First-principles data

crystal  symmetry  case  functional  remark  result
gas-phase dissociative electron attachment e⁻ + AlMe2(dmp) → AlMe(dmp) + CH3⁻  -  dmp: 3-dimethylaminopropyl  CCSD(T)//ωB97X-D3(BJ)  not checked against measurements  thermochemical reaction threshold ΔE(0 K) 3.60 eV
amorphous Ga-Zn mixed oxide with a molar Ga-to-Zn ratio of 5:1  -  Ga atom (bonded to 5 O; to 6 O without the defect; 2.15 Å from the defect) at an O vacancy (charge +2; the missing O was bonded to 3 Ga; nearest metals Ga at 2.2 Å, Ga at 2.4 Å, Ga at 2.5 Å, Ga at 2.5 Å and Ga at 2.8 Å)  r2SCAN meta-GGA  such values missed their lab check; a learned potential made the glass; includes a lasting rearrangement of the glass  C_Q (e²qQ/h) of ⁷¹Ga -12.4 MHz; electric field gradient asymmetry parameter 0.51
zinc-blende GaAs  F-43m  Ga on As's site next to Ga on As's site, charge 0, spin 1, about Cs symmetry, nucleus: Ga with 4 Ga at 2.40 to 2.57 Å, part of the defect and with the most spin, mean of 2 alike  DD-PBE0 on HSE06 geometries  the ground state is unsure; the isotropic part lacks core polarization  Fermi contact term for ⁶⁹Ga -31.6 MHz; Ga-69 dipolar hyperfine constant A_dip (A∥ = A_iso + 2A_dip) 35.8 MHz
hydroxylated α-Al2O3(0001), with 15.3 bridging OH per nm²  -  reaction O-SiH3* + H2O → O-SiH2(OH)* + H2 (co-reactant's ligand exchange; following O-H* + SiH3(NiPr2) → O-SiH3* + HNiPr2; the grafted Si is bonded to one O of the surface), 1.37 nm² cell  HSE06-D3(BJ)//r2SCAN+rVV10  -  lowest unoccupied eigenvalue of the final-state slab (E_vac = 0, any gas-phase product removed) -0.89 eV
interstitial Zn near the interface of amorphous SiO2 on amorphous InGaZnO4 (model 2)  -  3.9 Å into the amorphous SiO2 from interface 2, bonded to 3 O at charge +2, unbonded at charge 0  HSE06 hybrid DFT  one site in one model; not converged with the cell's size; its depth differs with its charge; this method missed its lab check  effective correlation energy U (negative for negative-U behavior), charge state +1 -0.68 eV
Pt atom occupying an Ta site in amorphous TaB2  -  site average  RPBE on r2SCAN geometries  not checked against measurements; a learned potential made the glass; sites were chosen for an easy hop of the host's atom  E_m (hop into adjacent Ta vacancy) 0.56 eV
reaction Hf(N(CH3)2)4(NH3)* → Hf(N(CH3)2)3(NH3)* + N(CH3)2* on Hf/N-terminated HfN(100)  -  -  RPBE//rev-vdW-DF2  -  activation barrier relative to the adsorbed reactant 0.75 eV
substitutional N on an O site near the amorphous Al2O3/amorphous InGaZnO4 interface  -  at a depth of 1.8 Å in amorphous InGaZnO4 from interface 2, with 2 In and 2 Zn nearest neighbors  r2SCAN meta-GGA  one site in one model; the same calculation in HSE06 missed its lab check  effective correlation energy U (negative for negative-U behavior), charge state 0 0.28 eV
clean m-HfO2(001)  -  Cl atom (bonded to Ta, and to Hf of the surface; Cl-Ta 2.40 Å, Cl-surface Hf 2.85 Å) of intact adsorbed TaCl5, at a coverage of 0.95/nm²  HSE06 ΔSCF on r2SCAN+rVV10 geometries  not checked against measurements; the surface is metastable, as it has a lower form; at best metastable, as a reacted form is lower  core-level Cl 2p3/2 binding-energy shift relative to Cl bonded to Ta in gaseous TaCl5, a mean over 5 such atoms -1.15 eV
β-silicon nitride  P63/m  substitutional titanium on the silicon site adjacent to a hydrogen interstitial defect (Ti_Si–H_i), μ_tot(q = +1) = 0 μB, μ_tot(q = 0) = 1 μB, q = 0 in a metastable atomic configuration  r2SCAN meta-GGA  -  configuration-coordinate difference ΔQ between the q = +1 and q = 0 equilibrium geometries 1.15 amu^½ Å; maximum ionic displacement between the +1 and 0 charge states 0.12 Å
C  Fd-3m  Al on C's site next to N on C's site, charge -2, atom: N with 2 C at 1.36 Å and 1 Al at 1.68 Å, part of the defect  r2SCAN ΔSCF  such values missed their lab check; one k-point can split like atoms by about 0.3 eV  N 1s core-level binding energy shift relative to substitutional N on the C site in charge state +1 -8.20 eV; N 1s BE shift due to initial-state effects, relative to the N-on-C defect at q = +1 -8.89 eV; final-state screening term in ΔE_B(N 1s) relative to N_C(q = +1) 0.69 eV
gas-phase ligand exchange via proton transfer RuCl4 + (CH3)2NNH2 → Ru(CH3N(CH3)NH)Cl3 + HCl  -  -  transition-state theory with Eckart tunneling on PW6B95-D3(BJ)//ωB97X-D3(BJ)  the same calculation in ωB97M-V missed its lab check on rates; in ωB97M-V at 300 °C it's limited by collisions, so only an upper bound; a ground state's spin is unsure; overstated, as the saddle lies below the reactants  common logarithm of the high-pressure limiting rate coefficient in cm³ molecule⁻¹ s⁻¹ at 100 °C -9.5; common logarithm of the high-pressure limiting rate coefficient in cm³ molecule⁻¹ s⁻¹ at 200 °C -9.7; common logarithm of the high-pressure limiting rate coefficient in cm³ molecule⁻¹ s⁻¹ at 300 °C -10.3; common logarithm of the high-pressure limiting rate coefficient in cm³ molecule⁻¹ s⁻¹ at 400 °C -10.9
Si diffusion along the (20-21)[1-210] symmetric tilt grain boundary in hcp Ru  -  -  r2SCAN meta-GGA  this method missed its lab check  ΔE_sub of Si relative to the most stable Si state there 0.00 eV; energy of the Si_Ru–V_Ru pair relative to the most stable Si state there 1.68 eV
clean Si(111)-2×2 with adatoms  -  reaction SiCl4(g) → SiCl3* + Cl* (dissociative adsorption; SiCl3 goes to the Si rest atom and Cl to the Si adatom) at an adatom and the nearest rest atom (bare Si and bare Si), 1.54 nm² supercell  r2SCAN+rVV10  -  length of the new Si-Si bond in the product 2.34 Å; final-state Cl–Si bond length (new bond) 2.07 Å
ruthenium monosilicide (RuSi)  Pm-3m  antimony impurity atoms dissolved, chemical potentials bounded by the elemental phases or spontaneous vacancy formation, competing compounds not considered  r2SCAN meta-GGA  not checked against measurements  Ru-rich equilibrium activation enthalpy of interstitial diffusion, with its most stable site as the zero of energy 9.12 eV; Si-rich equilibrium activation enthalpy of interstitial diffusion, with its most stable site as the zero of energy 8.85 eV
hydroxylated α-cristobalite SiO2(101) (single silanols, 4.9 OH/nm²)  -  band of the bend of OH bonded to Si (the higher in wavenumber of 2 such; one mode per cell) at the reacting site after the step O-H* + Hf(OMe)4 → O-Hf(OMe)3* + MeOH, cell area 1.6 nm²  DFT (PBEsol)  not checked against measurements; the product may have lower forms; rough, from few k-points  in-plane IR intensity per cell (x + y) 13 km/mol